Simulation summary

| Formula | Case | Method | Result |
|---|---|---|---|
| reactant complex of the gas-phase protolysis Pt(MeCp)(CH3)Cl2 + HCl → Pt(MeCp)Cl3 + CH4 | total electron spin 0 | ωB97X-D3(BJ) | scissile Pt–C bond distance 2.06 Å; MBO of the Pt–C bond that breaks in the reaction 0.92; scissile H–Cl bond distance 1.31 Å; MBO of the H–Cl bond that breaks in the reaction 0.88; Pt–Cl distance (bond formed in the reaction) 4.04 Å; Mayer bond order (MBO) of the Pt–Cl bond created during the reaction 0.04 |
| reaction Pt(CH3)2(CO)2(g) + SiH3N(CH3)2(g) → Pt(N(CH3)2)(CH3)(CO)2(g) + SiH3CH3(g) (ligand exchange) | - | ωB97X-D3(BJ) | bond length r(Pt–C) (reactant 1, reacting bond) 2.09 Å; Pt–C Mayer bond order in the first reactant (reacting bond) 0.88; Pt Hirshfeld charge (first reactant) 0.27 e; Si–N bond length (reacting bond, second reactant) 1.72 Å; second-reactant Mayer bond order for the Si–N bond that undergoes reaction 1.11; silicon partial charge in reactant 2 (Hirshfeld scheme) 0.34 e |